Calculated properties

mBJ gives MgCd4Se2Te3 [I-4m2] (+1.5% strain along the [110] axis, no transverse cell relaxation) a calculated energy band gap of 1.88 eV.